Computed values

Within DD-RSH-CAM, Ba on Si's site in ZrSiO4 [I41/amd] is found to have a nearest-neighbour Ba–O distance, charge state -2 of 2.26 angstrom and a Ba displacement from the ideal lattice site, charge state -2 of 0.92 angstrom.

Within rev-vdW-DF2, an ordered monolayer of the phosphonic acid C11H25O4P (R-PO(OH)2 → RPO3H* + ½ H2, R = 11-hydroxyundecyl) on bare Ta(110) (3.72 molecules per nm², 2 per cell) is found to have a N<sub>gauche</sub> in the tails of 0 per cell, a ⟨N<sub>bonds</sub>⟩ (molecule–surface) of 3.5 per molecule and an avg. bond length, adsorbate O to substrate Ta of 2.30 angstrom.

Within PBEsol on HSE06 geometries, Cd incorporated on the Ga sublattice paired with Mg incorporated on the Ga sublattice in GaP (gallium phosphide) (charge -1, spin 1/2, about Cs symmetry, nucleus: Ga with 4 P at 2.30 to 2.37 Å, 2.3 Å from the atom with the most spin, mean of 2 alike) (remark: the isotropic part lacks core polarization) is found to have an A<sub>iso</sub>(⁶⁹Ga) of -24.7 MHz and a ⁶⁹Ga anisotropic hyperfine parameter b (A∥ = a + 2b) of -0.96 MHz.

Within r2SCAN on HSE06 geometries, Al incorporated on the Zr sublattice paired with F in an interstitial position in m-zirconia (charge -1, spin 1/2, about C1 symmetry, nucleus: O with 3 Zr at 2.06 to 2.15 Å, 2.49 Å from the atom with the most spin) (remark: this charge is never the stable one; in a test radical the isotropic part was over 25% off the all-electron value) is found to have an isotropic hyperfine parameter a for ¹⁷O of -8.51 MHz and an axial component of the ¹⁷O hyperfine tensor, (A∥ − A<sub>iso</sub>)/2 of -7.28 MHz.

Al,Nb-codoped polar orthorhombic HfO<sub>2</sub> (Pca2₁) with 6.25% Al and 6.25% Nb on the cation sites (epitaxially strained to the (001) plane of the polar phase at 0% biaxial strain, in its own lowest-energy orientation, single Hf<sub>28</sub>Al<sub>2</sub>Nb<sub>2</sub>O<sub>64</sub> SQS) was studied in HSE06 on r2SCAN+rVV10 geometries (remark: not checked against measurements), where its calculated electronic band gap (counting any defect levels) equals 4.7 eV.

Within DFT (PBEsol), the band of the O-H stretch of hydrogen-bonded OH bonded to Hf and Si (one mode per cell) at the reacting site after the step O-SiMe3* + HfCl4 → O-HfCl3* + SiMe3Cl (earlier: SiMe3(NMe2) binds at O-H and loses NMe2 as HNMe2) on α-cristobalite SiO<sub>2</sub>(101) surface with 4.9 single silanol groups per nm² (simulation cell of 1.6 nm²) (remark: such values missed their lab check in r2SCAN+rVV10; the product may have lower forms) is found to have a harmonic vibrational frequency of 3275 cm^-1.

Within r2SCAN on r2SCAN+rVV10 geometries, a surface O atom (bonded to H and 3 Y; 0.2 Å above the adsorbate-free surface's top heavy atom) beside reacted MeOH (split into CH3O (on Y) and H (on O)) on clean Y<sub>2</sub>O<sub>3</sub>(111) (bixbyite, space group Ia-3) (surface concentration Γ = 0.52 nm⁻²) (remark: other products may be lower) is found to have an O Bader charge (ground state) of -1.42 e and a net Bader charge of the core-ionized oxygen atom, core-hole charge included of -0.86 e.

A free-standing 1.41 nm thick (100) film of Mo<sub>3</sub>Si (trimolybdenum silicide) [Pm-3n] (11-atomic-layer slab, Mo/Si termination on both surfaces, T = 300 K, transport along the higher-conductivity in-plane <100> direction) was studied in PBEsol on rescaled r2SCAN geometries (remark: not checked against measurements), where its width-normalised Sharvin conductance G<sub>Sh</sub>/W equals 13.1 G₀/nm, its ballistic conductance per unit cross-sectional area equals 0.728 ×10¹⁵ S/m², its ratio of ballistic conductance per cross-sectional area to that of the bulk equals 0.898 and its conductivity ratio σ/σ<sub>bulk</sub> assuming equal, constant relaxation times equals 0.546.